DFT results

When Ta diffusion along the Σ11 [1-10] symmetric tilt boundary with a (113) boundary plane in fcc Ir is calculated with RPBE (remark: the same calculation in r2SCAN missed its lab check), the ΔE<sub>seg</sub> (reference: most stable solute site in bulk Ir, negative = segregation favored) is -0.08 eV.